{"compound": "m-zirconia", "system": "manganese substituting for zirconium (Mn_Zr), charge -1, spin 2, about C1 symmetry, nucleus: O with 3 Zr at 2.09 to 2.19 Å and 1 Mn at 2.28 Å, 2.28 Å from the atom with the most spin", "method": "PBEsol on HSE06 geometries", "¹⁷O hyperfine coupling (Axx + Ayy + Azz)/3 [MHz]": -11.5, "¹⁷O dipolar hyperfine coupling T (A∥ = a_iso + 2T) [MHz]": -1.75, "nuclear quadrupole coupling constant of ¹⁷O [MHz]": -1.12, "site spin magnetisation (Voronoi-cell integration) [electrons]": 0.055}
{"compound": "HfO2", "space_group": "Pca21", "system": "Si on Hf's site next to Zr on Hf's site, charge +1, spin 1/2, about C1 symmetry, nucleus: O with 1 Zr at 2.00 Å and 2 Hf at 2.13 to 2.22 Å, 2.84 Å from the atom with the most spin", "method": "PBEsol on HSE06 geometries", "remark": "the electron may be partly the host's own", "¹⁷O hyperfine coupling (Axx + Ayy + Azz)/3 [MHz]": -3.52, "¹⁷O dipolar hyperfine coupling T (A∥ = a_iso + 2T) [MHz]": -5.98, "nuclear quadrupole coupling constant of ¹⁷O [MHz]": 1.52, "site spin magnetisation (Voronoi-cell integration) [electrons]": 0.037}